LaFe4Al8 (I4/mmm): theory against experiment

### Lattice constant c
| source | value | notes |
|---|---|---|
| r²SCAN | 5.012 Å | calculated |
| GGA-PBEsol | 4.992 Å | calculated |
| GGA-PBE | 5.042 Å | calculated |
| measured | 5.075 Å | tetragonal |

### Lattice constant a
| source | value | notes |
|---|---|---|
| GGA-PBE | 8.841 Å | calculated |
| GGA-PBEsol | 8.752 Å | calculated |
| r²SCAN | 8.889 Å | calculated |
| measured | 8.82 Å | ThMn12 type, X-ray diffraction |
| measured | 8.9 Å | tetragonal |